We ran DFT-PBEsol on YGa3O6 [R3, no. 146] and found that its ρ is 6.127 g cm⁻³, its mean distance to the closest neighbouring atom is 1.966 Å, its length of lattice vector a is 5.195 Å, its c lattice constant is 13.71 Å, its mean Y–neighbor distance (6 nearest neighbors) is 2.273 Å and its mean Ga–neighbor distance (6 nearest neighbors) is 2.017 Å.
We ran DFT-PBE on an ordered Hg0.5Zn0.5Se0.5Te0.5(11-20) slab [R3m, no. 160] (8.8 Å film) and found that its γ_surf is 0.1 J/m².
We ran DFT-PBE on the (100) surface of ZrO2 [Pca21] (5.3 Å film) and found that its mean distance to the closest neighbouring atom is 2.011 Å, its z_max − z_min of the slab's atomic positions is 4.531 Å and its separation of the closest pair of atoms is 2.006 Å.
When a (100)-oriented film of titanium monosilicide (TiSi) (about 11 Å thick) is calculated with DFT-PBE, the WF is 3.9 eV.
We ran DFT (LDA) on a neutral P-on-As antisite defect (P_As) (next to 4 In) in ordered In0.6Al0.4P0.2As0.8 [Cm, no. 8] (30-atom cell) and found that its calculated largest spacing between adjacent energy levels near the Fermi level is 0.490 eV and its calculated occupied-unoccupied gap is 0.490 eV.
We ran vdW-DF-cx on an ordered Ga0.6Al0.4As0.8Sb0.2(11-20) slab [R3m, no. 160] (4.1 Å film) (remark: doubtful: it includes the strain energy of another functional's geometry) and found that its γ_surf is 0.6 J/m².
When a neutral Ca vacancy in CaAg [Cmcm] (24-atom cell) is calculated with DFT-PBE, the electronic density of states near the Fermi level (within about 0.4 eV) is 0.507 states/eV per atom.
We ran BLYP on L11 NiCu and found that its electronic density of states near the Fermi level (within about 0.2 eV) is 0.872 states/eV per atom, its Fermi velocity averaged over the Fermi surface is 3.465 10⁵ m/s and its largest local magnetic moment (spin contribution) is 0.000 μB.
We ran DFT-PBEsol on a neutral Bi vacancy defect (Vac_Bi) (site 2 of 2) in CoBi2SnO6 [R3, no. 146] (30-atom cell) and found that its total spin moment ms of the cell is 8 μB and its largest local magnetic moment (spin contribution) is 2.821 μB.
We ran rev-vdW-DF2 on a sheet of Bi2SbGaTe6 [Cm] (2 layers) (remark: doubtful) and found that its IP is 5.1 eV.
When the (110) surface of Rh [Fm-3m] (8.0 Å film) is calculated with DFT-PBEsol, the γ_surf is 2.8 J/m².
When a chalcopyrite magnesium silicon nitride(110) slab (11.4 Å film) is calculated with DFT-PBE, the IP is 5.3 eV.
When the (100) surface of HfVNiSi2 [I-4m2] (3.7 Å film) is calculated with DFT-PBE, the WF is 4.0 eV.
We ran optB88-vdW on an ultrathin sheet of ordered HfSe1.5S0.5 (remark: doubtful: it includes the strain energy of another functional's geometry) and found that its E_mix (reference: HfS2 and HfSe2 sheets of the same type) is 0.765 meV per atom.
When the (110) surface of CoCuAl [F-43m] (7.7 Å film) is calculated with PET-OMat-S (machine-learned potential), the γ_surf is 0.6 J/m².
We ran DFT-PBE on ordered Sn0.5Si0.5C [P-4m2, no. 115] and found that its mixing energy relative to SiC and SnC in the F-43m structure is 105.3 meV per atom.
When Cr [Im-3m] is calculated with DFT-PBEsol, the electronic density of states near the Fermi level (within about 0.2 eV) is 0.685 states/eV per atom and the Fermi velocity averaged over the Fermi surface is 5.360 10⁵ m/s.
We ran DFT (LDA) on a neutral P vacancy defect (Vac_P) in CuAu-ordered GaP0.5As0.5 (32-atom cell, from the pure elements) and found that its E_f is 3.5 eV.
When MgCuAs [P4/nmm, no. 129] is calculated with DFT-PBE, the electronic density of states near the Fermi level (within about 0.4 eV) is 0.090 states/eV per atom.
We ran DFT-PBE on the (100) surface of ZrTiGe2Si2 [C2] (8.7 Å film) and found that its electronic density of states near the Fermi level (within about 0.2 eV) is 0.459 states/eV per atom.
We ran DFT (LDA) on ordered W0.5Mo0.5Te2 [Cm, no. 8] and found that its calculated minimum direct band gap is 1.032 eV.
When MoGeSi [I4mm, no. 107] is calculated with DFT (LDA), the formation energy is -0.4 eV/atom.
When a sheet of As4P3I3 [Cm] (1 layer) is calculated with RPBE+D3 (remark: doubtful: it includes the strain energy of another functional's geometry), the formation energy is 0.0 eV/atom.
We ran DFT (LDA) on the (110) surface of zinc-blende CdS [F-43m] (14.4 Å film) and found that its electron affinity χ is 4.5 eV. In the lab, CdS (P63mc) shows an electron affinity of 4.5 eV (approximate value).
When ScAl2N3 [Immm, no. 71] is calculated with DFT-PBEsol, the calculated largest spacing between adjacent energy levels near the Fermi level is 1.304 eV and the calculated occupied-unoccupied gap is 1.304 eV.
When a (11-20)-oriented film of potassium yttrium tetrafluoride (KYF4) (about 8 Å thick (on the ordered crystal's own axes), with Rb for the outermost K) is calculated with HSE06@PBE, the IP is 9.3 eV.
When a neutral As-on-Ga antisite defect (As_Ga) (next to 4 As) in Ga2AlPAs2 [P3m1, no. 156] (24-atom cell, from the pure elements) is calculated with DFT-PBEsol, the E_f is 2.0 eV.
When a titanium dioxide-II(001) slab [Pbcn, no. 60] (7.3 Å film) is calculated with SevenNet-l3i5 (machine-learned potential), the γ_surf is 1.1 J/m². As measured, TiO2 (rutile, P42/mnm) has a mean surface energy of 2.2 J/m² (surface enthalpy).
We ran DFT-r2SCAN on ordered Ga0.5Al0.5P0.375As0.625 [Pm, no. 6] and found that its calculated largest spacing between adjacent energy levels near the Fermi level is 1.479 eV and its calculated occupied-unoccupied gap is 1.479 eV.
When an ultrathin sheet of InSbSeTe2 [R3m, no. 160] (3 layers) is calculated with DFT (LDA) (remark: doubtful), the WF is 5.0 eV.
When a neutral Te vacancy (site 1 of 3) in Ga2TeSe [Cm] (36-atom cell) is calculated with PBE+D3(BJ), the mean radial shift ⟨Δr⟩ of the defect's first neighbours (negative if inward) is -0.357 Å and the maximum change in position of a host atom is 0.528 Å.
When Sb substituting for Se (site 2 of 3) in Pb4SnSe5 [R-3m] (1 in 20) is calculated with DFT-r2SCAN (remark: doubtful: it includes the strain energy of another functional's geometry), the substitution energy E_sub is 1.8 eV.